Simulation summary

C₃SZr₄ in No. 194 (face: (0 0 1), rich: S) was studied in r2SCAN, where its surface energy of the lowest termination of (001) at the S-rich limit equals 1.49 J/m².